Hf$_2$MoPtSi$_2$ (space group No. 31) by BEEF-vdW -> density of electronic states g(E) within roughly 0.4 eV on either side of the Fermi level 0.567 states/eV per atom
V6RhCo (space group Pm-3) by HISS -> density of electronic states g(E) within roughly 0.4 eV on either side of the Fermi level 0.460 states/eV per atom
MgPt6Bi (space group P4/mmm) by HSE06 hybrid DFT -> density of electronic states g(E) within roughly 0.4 eV on either side of the Fermi level 0.415 states/eV per atom
Nb$_{13}$Pd$_3$ (space group No. 38), $\mathrm{Hf_{Nb}}$ (site 5 of 7), 1 in every 26 substituted by HSE06 hybrid DFT -> density of electronic states g(E) within roughly 0.4 eV on either side of the Fermi level 0.699 states/eV per atom
ZrCoSiGe (space group No. 160), $\mathrm{As_{Si}}$, 25% As doping by LDA+SOC -> density of electronic states g(E) within roughly 0.4 eV on either side of the Fermi level 0.532 states/eV per atom
Fe$_2$Co$_3$Pt$_2$Ni (space group No. 5) by HSE12s (remark: doubtful: the cells may be in different spin or electronic states, so their differences needn't come from the stated change) -> density of electronic states g(E) within roughly 0.4 eV on either side of the Fermi level 0.294 states/eV per atom, spin polarisation in the vicinity of the Fermi level -29.04 %, largest single-site spin moment (m$_{max}$) 3.422 μB
CuInCrS$_4$ (space group No. 74), $\mathrm{Fe_{Cu}}$, 1 in every 4 substituted by HISS -> density of electronic states g(E) within roughly 0.4 eV on either side of the Fermi level 0.085 states/eV per atom, spin polarisation in the vicinity of the Fermi level 93.11 %, total magnetic moment per cell 15 μB, largest single-site spin moment (m$_{max}$) 3.982 μB
Li2ReO3 (space group R-3c), Nb substituting for Re, 1 in 8 by r²SCAN+rVV10 -> density of electronic states g(E) within roughly 0.4 eV on either side of the Fermi level 0.133 states/eV per atom, spin polarisation in the vicinity of the Fermi level -55.02 %, total magnetic moment per cell 20 μB, largest single-site spin moment (m$_{max}$) 1.756 μB
Ta4VMoC4 (space group P-1) by GGA-PBEsol -> density of electronic states g(E) within roughly 0.4 eV on either side of the Fermi level 0.546 states/eV per atom
Hf$_4$ZnGa (space group No. 124), $\mathrm{Cd_{Ga}}$, 1 in every 4 substituted by AM05 -> density of electronic states g(E) within roughly 0.4 eV on either side of the Fermi level 1.037 states/eV per atom
Cu$_3$BiS$_4$ (space group No. 31) by r2SCAN meta-GGA -> density of electronic states g(E) within roughly 0.4 eV on either side of the Fermi level 0.640 states/eV per atom
LuPdSn (space group No. 157), $\mathrm{Y_{Lu}}$, 1 in every 9 substituted by GGA-PBEsol -> density of electronic states g(E) within roughly 0.4 eV on either side of the Fermi level 0.391 states/eV per atom
PtPd4Se8 (space group R-3m), neutral Pt vacancy, 52-atom cell by HSEsol (remark: doubtful) -> density of electronic states g(E) within roughly 0.4 eV on either side of the Fermi level 0.241 states/eV per atom
Co$_3$Sn$_2$Se$_2$ (space group No. 166), $\mathrm{Ga_{Sn}}$ (8-fold site), 1 in every 8 substituted by r2SCAN meta-GGA -> density of electronic states g(E) within roughly 0.4 eV on either side of the Fermi level 0.504 states/eV per atom, spin polarisation in the vicinity of the Fermi level -28.17 %, largest single-site spin moment (m$_{max}$) 1.267 μB
L12 Fe3Pd (space group Pm-3m) by HSE06 hybrid DFT -> density of electronic states g(E) within roughly 0.4 eV on either side of the Fermi level 0.575 states/eV per atom, spin polarisation in the vicinity of the Fermi level -73.47 %, largest single-site spin moment (m$_{max}$) 3.226 μB
Zr$_4$AsS$_5$ (space group No. 12) by r2SCAN meta-GGA -> density of electronic states g(E) within roughly 0.4 eV on either side of the Fermi level 0.416 states/eV per atom